DFT results

Within DFT (r2SCAN), a Zn atom (bonded to 4 O; 3.81 Å from the defect) at an O vacancy holding one H (charge -1; as H on metal; the missing O was bonded to 4 Zn; nearest metals Zn at 1.6 Å, Zn at 1.7 Å, Zn at 1.7 Å, Zn at 2.2 Å and Zn at 3.5 Å) in non-crystalline Ga-Zn oxide of metal composition Ga:Zn = 1:5 (remark: such values missed their lab check; a learned potential made the glass; metals trap two of the electrons, and in HSE06 such forms are almost never as stable as charge +1) is found to have an electric quadrupole interaction constant C_Q(⁶⁷Zn) of -32.9 MHz and a quadrupole asymmetry parameter η of 0.84. A Zn atom (with a share of the trapped electrons; neighbours O at 2.00, 2.04 and 2.09 Å; nearest metal Zn at 2.60 Å; 4.53 Å from the defect) at interstitial H (charge -1; as a hydroxyl; nearest metals Zn at 2.5 Å, Zn at 2.5 Å, Zn at 2.5 Å, Zn at 2.6 Å and Zn at 3.1 Å) in amorphous In-Zn oxide (In:Zn = 1:5) was studied in HSE06 on r2SCAN geometries (remark: such values missed their lab check; a learned potential made the glass; it may ionize in a larger cell; metals trap two of the electrons, and in HSE06 such forms are almost never as stable as charge +1), where its electric quadrupole interaction constant C_Q(⁶⁷Zn) equals -12.6 MHz and its quadrupole asymmetry parameter η equals 0.37.